At the r2SCAN+rVV10 level, Hg8Cd15PtSe16S8 (space group P1) shows a net magnetic moment μ of 0.00 μB/atom.
At the r2SCAN level, As3NaO12Ti2 (space group R-3c, rhombohedral) shows a net magnetic moment μ of 0.00 μB/atom.
At the r2SCANh level, MgZn3O4 (space group Cm) shows a net magnetic moment μ of 0.00 μB/atom.
According to HSE06, AlCd2CuS4 (space group I-42m, tetragonal) has a net magnetic moment μ of 0.00 μB/atom.
At the r2SCAN level, OSc2 (space group I4_1/amd, tetragonal) shows a net magnetic moment μ of 0.00 μB/atom.
According to r2SCAN, Li60O60Ta11V (space group C2/m, monoclinic) has a net magnetic moment μ of 0.00 μB/atom.
According to r2SCAN+rVV10, chalcopyrite zinc tin arsenide has a net magnetic moment μ of 0.00 μB/atom.
According to r2SCAN, Fe2Ni2Ga (space group R-3m) has a net magnetic moment μ of 1.34 μB/atom.
At the r2SCAN level, Ba3O9Ru2Sr (space group C2/c, monoclinic) shows a net magnetic moment μ of 0.00 μB/atom.
According to r2SCAN, YFe6Al6 (space group Immm) (remark: the magnetic order is undecided) has a net magnetic moment μ of 0.94 μB/atom.
According to r2SCAN, TcZr (space group Pm-3m, cubic) has a net magnetic moment μ of 0.00 μB/atom.
According to r2SCAN, O11Sr4V4 (space group Pm, monoclinic) has a net magnetic moment μ of 0.00 μB/atom.
According to r2SCAN, BNZr3 (space group Cmcm, orthorhombic) has a net magnetic moment μ of 0.00 μB/atom.
At the r2SCAN level, Al35As36Sn (space group P-3m1, trigonal) shows a net magnetic moment μ of 0.00 μB/atom.
According to r2SCAN, Ti2WHg (space group P4/mmm) has a net magnetic moment μ of 0.00 μB/atom.
According to r2SCAN, Gd7MnO16Sc8 (space group R-3m, rhombohedral) (remark: the magnetic order is undecided) has a net magnetic moment μ of 0.38 μB/atom.